First-principles data

an O vacancy near the interface of orthorhombic Hf0.5Zr0.5O2(100) on amorphous Al2O3, 4.2 Å into the amorphous Al2O3 from interface 1, at a site bonded to 3 Al / DFT-HSE06 (remark: one site in one model; this method missed its lab check) / isotropic Al-27 hyperfine coupling of the atom with the most spin (charge state +1) 811.8 MHz